First-principles data

DFT-PBE predicts that the (10-10) surface of Ti3CN2 in P-3m1 (5.2 Å film) has a WF of 3.82 eV.